First-principles data

Ba2PdSe [R-3m]
functional: LDA
lowest zone-centre optic mode frequency (negative when imaginary): 67.14 cm-1

ordered In0.5Ga0.5Bi [C2/m], (001) biaxial strain, ε = +0.8%
functional: PBEsol
electronic density of states near the Fermi level (within about 0.2 eV): 0.482 states/eV per atom
strain energy per atom: 0.765 meV atom⁻¹
⟨σ∥⟩ (tension positive): 0.530 GPa

W2CoPt4Cu [P4/mmm]
functional: PBEsol
total magnetic moment per atom: 0.26 Bohr magnetons per atom

ScInAl2N4 [C2/m]
functional: PBEsol
ε(0): 31.1

LiMgPtBi [F-43m], on the lattice of LiMgPtSb
functional: MACE-MPA-0 (machine-learned potential)
incompressibility: 99 GPa

MnSe [P63/mmc]
functional: LDA
remark: not the ground state
heat of formation: -0.16 eV per atom
experiment: MnSe (cubic, Fm-3m): formation enthalpy = -155.6 kJ/mol (298 K)

ordered Ga0.5Al0.5As0.25Sb0.75 [Fmm2], Amm2 site ordering
functional: r²SCAN50
computed energy gap: 2.99 eV

SiNH6F [R3m], at 2 GPa
functional: r²SCAN-L
lowest photon energy hν with α ≥ 10 μm⁻¹: 6.687 eV
reflectance at 589 nm: 5.519 %
RI at 589 nm: 1.614
589 nm extinction coefficient: 0.000
RI at 193 nm: 2.049
193 nm extinction coefficient: 0.082

TiAg3 [Fm-3m]
functional: r2SCAN
heat of formation: 0.13 eV per atom

CoAl6Ge2 [P-6], -1.5% [11-20] uniaxial strain
functional: r2SCAN
computed energy gap: 0.00 eV

B19 TiPd [Pmma], +0.5% [001] uniaxial strain
functional: SOGGA
electronic density of states near the Fermi level (within about 0.2 eV): 1.162 states/eV per atom
average Fermi velocity: 2.986 10⁵ m/s
strain energy per atom: 0.117 meV atom⁻¹
uniaxial normal stress (compression negative): 0.960 GPa

Mg5BeNiSe8 [Immm]
functional: PBE0
computed energy gap: 1.31 eV